[DFT-r2SCAN] a-InGaZnO4 (cooling rate 3 K/ps), In atom (bonded to 6 O at 2.11 to 2.43 Å), non-defective cell, melt-quench realization 4 (remark: such values missed their lab check, which had only other elements; a learned potential made the glass): nuclear quadrupole interaction constant C_Q(¹¹⁵In) = 95 MHz, asymmetry parameter η of the electric field gradient tensor = 0.30
[HSE06 on r2SCAN geometries] In2O3 in the amorphous state, In atom (bonded to 6 O; 2.79 Å from the defect) at interstitial H (charge -1; as a hydroxyl; nearest metals In at 2.6 Å, In at 2.7 Å, In at 2.8 Å, In at 2.9 Å and In at 2.9 Å) (remark: such values missed their lab check, which had only other elements; a learned potential made the glass; it may ionize in a larger cell; metals trap two of the electrons, and in HSE06 such forms are almost never as stable as charge +1; includes a lasting rearrangement of the glass): nuclear quadrupole interaction constant C_Q(¹¹⁵In) = 188 MHz
[HSE06 on r2SCAN geometries] amorphous In-Ga-Zn oxide (In:Ga:Zn = 3:1:2), In atom (bonded to 6 O; 3.72 Å from the defect) at interstitial H (charge +1; as a hydroxyl; nearest metals Ga at 2.4 Å, In at 2.6 Å, In at 2.6 Å, Zn at 2.7 Å and In at 2.8 Å) (remark: such values missed their lab check, which had only other elements; a learned potential made the glass): nuclear quadrupole interaction constant C_Q(¹¹⁵In) = 273 MHz
[LAK on r2SCAN geometries] amorphous In-Ga-Zn-O (In:Ga:Zn = 2:1:1), In atom (bonded to 5 O; 2.87 Å from the defect) at interstitial H (charge +1; as a hydroxyl; nearest metals Zn at 2.5 Å, In at 2.6 Å, In at 2.7 Å, In at 2.9 Å and In at 3.2 Å) (remark: such values missed their lab check, which had only other elements; a learned potential made the glass): nuclear quadrupole interaction constant C_Q(¹¹⁵In) = -178 MHz
[HSE06 on r2SCAN geometries] amorphous In-Ga-Zn-O (In:Ga:Zn = 10:1:1), In atom (bonded to 6 O; 2.89 Å from the defect) at interstitial H (charge -1; as a hydroxyl; nearest metals In at 2.4 Å, In at 2.5 Å, In at 2.6 Å, In at 2.9 Å and In at 3.1 Å) (remark: such values missed their lab check, which had only other elements; a learned potential made the glass; it may ionize in a larger cell; metals trap two of the electrons, and in HSE06 such forms are almost never as stable as charge +1): nuclear quadrupole interaction constant C_Q(¹¹⁵In) = 205 MHz
[LAK on r2SCAN geometries] amorphous In-Ga-Zn-O (In:Ga:Zn = 4:1:1), In atom (neighbours O at 2.08, 2.13, 2.13, 2.15 and 2.35 Å; nearest metal In at 3.19 Å; 2.75 Å from the defect) at an O vacancy (charge +2; the missing O was bonded to 2 In and 2 Zn; nearest metals In at 2.0 Å, Zn at 2.4 Å, In at 2.7 Å, Zn at 2.8 Å and In at 3.4 Å) (remark: such values missed their lab check, which had only other elements; a learned potential made the glass; includes a lasting rearrangement of the glass): nuclear quadrupole interaction constant C_Q(¹¹⁵In) = -206 MHz, asymmetry parameter η of the electric field gradient tensor = 0.64
[HSE06 on r2SCAN geometries] amorphous In-Zn oxide (In:Zn = 1:1), In atom (bonded to 5 O and 1 H; to 6 O without the defect; 1.86 Å from the defect) at an O vacancy holding two H (charge 0; as two H on metals; the missing O was bonded to 3 In and 1 Zn; nearest metals Zn at 1.9 Å, In at 2.1 Å, In at 2.2 Å, In at 2.7 Å and Zn at 3.2 Å) (remark: such values missed their lab check, which had only other elements; a learned potential made the glass): nuclear quadrupole interaction constant C_Q(¹¹⁵In) = 220 MHz
[r2SCAN with semicore states] amorphous In-Ga-Zn-O (In:Ga:Zn = 1:4:1), In atom (bonded to 6 O at 2.10 to 2.34 Å), non-defective cell, melt-quench realization 1 (remark: such values missed their lab check, which had only other elements; a learned potential made the glass): nuclear quadrupole interaction constant C_Q(¹¹⁵In) = -215 MHz
[LAK on r2SCAN geometries] amorphous In-Ga-Zn-O (In:Ga:Zn = 3:1:1), In atom (bonded to 4 O; to 5 O without the defect; 2.62 Å from the defect) at an O vacancy holding two H (charge +2; as one H on metal and a hydroxyl; the missing O was bonded to 3 In and 1 Ga; nearest metals Ga at 1.7 Å, In at 2.3 Å, In at 2.6 Å, In at 2.9 Å and In at 3.3 Å) (remark: such values missed their lab check, which had only other elements; a learned potential made the glass): nuclear quadrupole interaction constant C_Q(¹¹⁵In) = 232 MHz
[LAK on r2SCAN geometries] amorphous In-Ga oxide (In:Ga = 3:1), In atom (bonded to 6 O; 3.60 Å from the defect) at interstitial H (charge +1; as a hydroxyl; nearest metals Ga at 2.5 Å, In at 2.7 Å, Ga at 2.9 Å, Ga at 3.2 Å and In at 3.2 Å) (remark: such values missed their lab check, which had only other elements; a learned potential made the glass): nuclear quadrupole interaction constant C_Q(¹¹⁵In) = -166 MHz
[HSE06 on r2SCAN geometries] amorphous In-Ga-Zn-O (In:Ga:Zn = 2:2:1), In atom (bonded to 5 O; 2.69 Å from the defect) at interstitial H (charge +1; as a hydroxyl; nearest metals Zn at 2.4 Å, In at 2.6 Å, In at 2.7 Å, Zn at 2.8 Å and Ga at 2.9 Å) (remark: such values missed their lab check, which had only other elements; a learned potential made the glass): nuclear quadrupole interaction constant C_Q(¹¹⁵In) = -163 MHz
[HSE06 on r2SCAN geometries] amorphous InGaO_x (In/Ga = 1/1), In atom (bonded to 5 O; 2.92 Å from the defect) at an O vacancy (charge 0; the missing O was bonded to 1 In and 2 Ga; nearest metals Ga at 1.7 Å, Ga at 1.7 Å, In at 2.5 Å, In at 2.9 Å and Ga at 3.2 Å) (remark: such values missed their lab check, which had only other elements; a learned potential made the glass): nuclear quadrupole interaction constant C_Q(¹¹⁵In) = -230 MHz